First-principles data

antifluorite sodium oxide by r²SCANh → formation energy -1.35 eV atom⁻¹ [measured: formation enthalpy -99.4 kcal/mol (anti-fluorite, 298 K)]